RPBE run on C3≡Si• dangling bond near the SiO2/4H-SiC polar-face interfaces, model 3, 0.6 Å into the 4H-SiC from interface 1, the Si face, (0001), of 4H-SiC against SiO2, total charge 0, reaction: Si• + HCl → Si-Cl + H (remark: one path at one site in one model; the released atom ends up bonded, not free; not checked against measurements) finished: relative energy of the initial state (zero: separated neutral dangling bond and HCl gas molecule) = 0.81 eV, apparent reaction barrier measured from the isolated neutral dangling bond and gaseous HCl = 1.37 eV, final-state energy on the reaction path, measured from the unreacted neutral dangling bond and isolated HCl = -1.21 eV